Task: estimate the DFT (r2SCAN) result for N on O's site next to N on O's site in HfO2 (Pca21) (charge +1, at a 3-fold site of O, C1 symmetry).
Answer: N–N bond length at the defect 1.379 Å and net integrated spin magnetization 1 Bohr magnetons